DFT results

hexagonal MoTaTe4 [P-6m2, hexagonal], (0001) in-plane biaxial strain of +2.4%
functional: LDA
mean atomic volume: 25 Å³ per atom

Mg2GaVP4 [I-4], -1% biaxial strain in the (100) plane
functional: r2SCAN+D3(BJ)-ATM
mean atomic volume: 22 Å³ per atom